DFT results

Q: What does HSE give for neutral Al_Ru (next to 4 Al, 9 Cu and 1 Ru) in trigonal intermetallic Ru2Cu7Al3 (P3m1, no. 156) (periodic cell with 36 atoms)?
A: The DOS within ~0.4 eV of E_F is 0.308 states/eV per atom.

Q: What does GGA-PBEsol give for orthorhombic iron silicide Fe5Si (Cmmm, no. 65) (remark: without LO-TO splitting)?
A: The highest-frequency Γ mode without LO–TO splitting is 363 cm⁻¹.

Task: estimate the r²SCAN result for tetragonal intermetallic WCr(001) (P4/nmm, no. 129) (film 18.0 angstroms in thickness).
Answer: DOS within ~0.2 eV of E_F 0.833 states/eV per atom

Q: What does r²SCAN give for monoclinic barium niobium oxide Ba2Nb2O7 (C2/m, no. 12)?
A: The hole effective mass (harmonic mean over directions) is 2.761 mₑ.

Task: estimate the rev-vdW-DF2 result for PdPtSe2O6 (P-1).
Answer: formation energy -0.68 eV per atom

Q: What does GGA-PBEsol give for orthorhombic Cs2SeTe2 (Cmc2_1, no. 36)?
A: The volume is 40.7 Å3/atom.

Q: What does HSE give for tetragonal sodium beryllium phosphide NaBeP(101) (P4/nmm, no. 129) (film 13.0 angstroms in thickness)?
A: The γ_surf is 0.80 J/m2.

Q: What does r²SCAN give for Ti2WCu4Al (P21/m)?
A: The formation energy is -0.03 eV per atom.

Task: estimate the GGA-PBEsol result for monoclinic BiSb3Te6 (P2_1/m, no. 11).
Answer: lowest optical-branch frequency at the BZ center (negative for an imaginary mode) 17.07 cm⁻¹

Q: What does HSE06+D3(BJ) give for an ultrathin sheet of orthorhombic LaTe2S (Cmcm, no. 63) (1 ML) (remark: doubtful)?
A: The electron work function is 4.92 eV.

Task: estimate the r²SCAN result for In_Pd in tetragonal intermetallic PdGa4Al (I4/mcm, no. 140) (substitution level 1/4).
Answer: a-axis length 6.409 Å, lattice parameter c 10.28 Å, mean dopant-site bond length (CN = 10) 2.841 Å and ΔV_atom/V_atom 4.411 %

Task: estimate the LDA result for tetragonal intermetallic Mo2Pd3(001) (I4/mmm, no. 139) (film 9.9 angstroms in thickness) (remark: doubtful: it includes the strain energy of another functional's geometry).
Answer: γ_surf 1.89 J/m2